Simulation summary

According to PBE, RuCoPtSi6 (I4mm) has a heat of formation of -0.40 eV atom⁻¹.

According to PBEsol, Sn5SbAs6 (No. 8) (remark: doubtful: it includes the strain energy of another functional's geometry) has a heat of formation of 0.00 eV atom⁻¹.

According to PET-OMat-S (machine-learned potential), SnPb2CGe2 (No. 119) has a heat of formation of 0.66 eV atom⁻¹.

According to PBE, Zr2MoN3 (P-3m1) (remark: doubtful: it includes the strain energy of another functional's geometry) has a heat of formation of -1.38 eV atom⁻¹.